Computed values

compound & system & method & remark & quadrupole coupling C_Q of ⁶⁷Zn [MHz] & field-gradient asymmetry η \\
\hline
glassy InGaZnO$_4$ & Zn atom (bonded to 5 O; to 4 O without the defect; 3.70 Å from the defect) at interstitial H (charge -1; as H on metal; nearest metals In at 1.9 Å, Zn at 2.1 Å, Ga at 2.1 Å, Zn at 2.3 Å and In at 3.1 Å) & r2SCAN meta-GGA & such values missed their lab check; a learned potential made the glass; usually not the lowest form at this charge & -23.1 & 0.55 \\